Computed values

When the Mg_Hf–N_O pair in hafnia (Pca2_1) (charge +2, spin 1/2, on the O site with 3 Hf at a mean 2.10 Å, about C1 symmetry) is calculated with HSE06 hybrid DFT (remark: the electron may be partly the host's own), the net spin on all the Hf atoms is 0.02 electrons, the net spin on all the Mg atoms is 0.00 electrons, the net spin on all the N atoms is 0.60 electrons and the net spin on all the O atoms is 0.38 electrons.